Task: estimate the r²SCAN result for hexagonal AuLaSi (No. 187).
Answer: EFG Vzz (Au) 42.8 ×10²¹ V/m² and ηQ(Au) 0.00

Q: What does r²SCAN give for LaYIr (C2/m)?
A: The EFG Vzz (Ir) is 32.0 ×10²¹ V/m², the ηQ(Ir) is 0.06, the absolute value of the nuclear quadrupole coupling constant of iridium is 632 MHz and the highest nuclear quadrupole resonance frequency of iridium is 316 MHz.

Q: What does r²SCAN give for orthorhombic InAuAg2Ba (No. 44)?
A: The EFG Vzz (Au) is -16.8 ×10²¹ V/m² and the ηQ(Au) is 0.72.

Task: estimate the r²SCAN result for orthorhombic ZnIrLa3 (No. 69).
Answer: EFG Vzz (Ir) 6.74 ×10²¹ V/m², ηQ(Ir) 0.23, absolute value of the nuclear quadrupole coupling constant of iridium 133 MHz and highest nuclear quadrupole resonance frequency of iridium 67.1 MHz

Task: estimate the r²SCAN result for rhombohedral PtRh2RuLa6 (No. 146).
Answer: EFG Vzz (Pt) -14.6 ×10²¹ V/m² and ηQ(Pt) 0.00

Task: estimate the r²SCAN result for monoclinic PtRh6Ni (No. 12).
Answer: EFG Vzz (Pt) -2.18 ×10²¹ V/m² and ηQ(Pt) 0.68

Task: estimate the r²SCAN result for tetragonal Zn4AuLa2Ge3 (No. 115).
Answer: EFG Vzz (Au) -25.7 ×10²¹ V/m² and ηQ(Au) 0.00

Task: estimate the r²SCAN result for monoclinic Pt3Pd4Co (No. 12).
Answer: EFG Vzz (Co) 4.55 ×10²¹ V/m² and ηQ(Co) 0.60